Calculated properties

Compound & Space group & System & Theory & Remark & Result \\
\hline
GaAlSe3 & C2/m & sheet, 1 layer & r²SCAN+D3(BJ) & - & directional harmonic mean hole mass ⟨1/m_h*⟩⁻¹ 2.769 mₑ \\
ordered Hf₀.₂Zr₀.₈Se₂ & No. 12 & sheet, 2 layers thick & r²SCAN+D3(BJ) & - & directional harmonic mean hole mass ⟨1/m_h*⟩⁻¹ 0.206 mₑ \\
Ge2 Pt3 Si1 Ti3 & No. 44 & - & WC & - & directional harmonic mean hole mass ⟨1/m_h*⟩⁻¹ 0.697 mₑ \\
Bi1 Ge1 Te3 & No. 162 & sheet, number of layers: 1 & rVV10 & - & directional harmonic mean hole mass ⟨1/m_h*⟩⁻¹ 0.761 mₑ \\
BeMgGe2N4 & Ama2 & - & r2SCAN meta-GGA & - & directional harmonic mean hole mass ⟨1/m_h*⟩⁻¹ 0.912 mₑ \\
Al1 Ga2 O6 Sc1 & No. 146 & - & DFT-LDA & - & directional harmonic mean hole mass ⟨1/m_h*⟩⁻¹ 1.974 mₑ \\
Cd2ZnWO6 & P21/c & - & DFT (PBEsol) & - & directional harmonic mean hole mass ⟨1/m_h*⟩⁻¹ 0.685 mₑ; shear modulus (VRH average) 54.50 GPa; isotropic Young's modulus in the Voigt–Reuss–Hill (VRH) scheme 147.4 GPa; isotropic Poisson ratio (VRH) 0.352; longitudinal wave velocity of the polycrystalline aggregate 5.360 km s⁻¹ \\
As1 B3 P1 Sb1 & No. 8 & - & DFT (PBEsol) & - & directional harmonic mean hole mass ⟨1/m_h*⟩⁻¹ 0.252 mₑ; shear modulus (VRH average) 118.9 GPa; isotropic Young's modulus in the Voigt–Reuss–Hill (VRH) scheme 276.0 GPa; isotropic Poisson ratio (VRH) 0.160; empirically estimated Vickers hardness 17.96 GPa \\
ordered Sn₀.₂₅Si₀.₇₅O₂ & No. 143 & - & r²SCAN-L & doubtful & directional harmonic mean hole mass ⟨1/m_h*⟩⁻¹ 2.455 mₑ \\
Y2SnTe4 & C2/m & - & r²SCAN+D3(BJ)-ATM & - & directional harmonic mean hole mass ⟨1/m_h*⟩⁻¹ 0.619 mₑ \\
Zn2HfO4 & C2/m & - & DFT (PBEsol) & - & directional harmonic mean hole mass ⟨1/m_h*⟩⁻¹ 1.036 mₑ \\
MnS₂O₆F₂ (manganese(II) fluorosulfate) & No. 147 & sheet, number of layers: 1 & HSE06+D3(BJ) & - & directional harmonic mean hole mass ⟨1/m_h*⟩⁻¹ 2.684 mₑ; maximum local spin moment 4.481 Bohr magnetons \\
ordered MgAs₀.₇₅P₁.₂₅ & No. 1 & - & r2SCAN meta-GGA & - & directional harmonic mean hole mass ⟨1/m_h*⟩⁻¹ 0.892 mₑ; shear modulus (VRH average) 22.90 GPa; isotropic Young's modulus in the Voigt–Reuss–Hill (VRH) scheme 60.30 GPa; mixing enthalpy with respect to Pna21 MgP₂ and Pna21 MgAs₂ 19.38 meV/atom; isotropic Poisson ratio (VRH) 0.317; longitudinal wave velocity of the polycrystalline aggregate 5.619 km s⁻¹ \\
ordered LaCsSe₀.₇₅S₀.₂₅Te & No. 160 & - & r2SCAN meta-GGA & - & directional harmonic mean hole mass ⟨1/m_h*⟩⁻¹ 0.641 mₑ; mixing enthalpy with respect to R3m LaCsSeTe and R3m LaCsSTe 0.972 meV/atom \\
Br1 F1 O1 Sn2 & No. 67 & - & MS-B86bl & - & directional harmonic mean hole mass ⟨1/m_h*⟩⁻¹ 1.573 mₑ \\
Al2 Br5 I1 Sn1 & No. 1 & - & r²SCAN+D3(BJ) & - & directional harmonic mean hole mass ⟨1/m_h*⟩⁻¹ 1.300 mₑ; mixing enthalpy with respect to R3 Al₂SnI₆ and R3 Al₂SnBr₆ -1.989 meV/atom \\